| crystal | system | functional | remark | initial-state In 1s binding-energy shift (relative to its element's mean in the defect-free film) [eV] | initial-state In 1s binding-energy shift (relative to the same atom without the defect) [eV] |
|---|---|---|---|---|---|
| a-In2O3 | In atom (bonded to 5 O; 2.57 Å from the defect) at interstitial H (charge +1; as a hydroxyl; nearest metals In at 2.6 Å, In at 2.6 Å, In at 2.6 Å, In at 2.7 Å and In at 2.8 Å) | r2SCAN meta-GGA | not checked against measurements; a learned potential made the glass; without the cell's charged background, about 0.2 eV higher per unit of positive charge; with the core hole its sign may differ | 0.36 | 0.16 |
| amorphous 3:1:1 indium-gallium-zinc oxide | In atom (bonded to 6 O; 3.81 Å from the defect) at an O vacancy holding two H (charge +2; as one H on metal and a hydroxyl; the missing O was bonded to 2 In and 1 Ga; nearest metals Ga at 1.7 Å, In at 2.3 Å, In at 2.9 Å, In at 3.3 Å and Zn at 3.4 Å) | r2SCAN meta-GGA | not checked against measurements; a learned potential made the glass; includes a lasting rearrangement of the glass; without the cell's charged background, about 0.2 eV higher per unit of positive charge; with the core hole its sign may differ | -0.21 | 0.02 |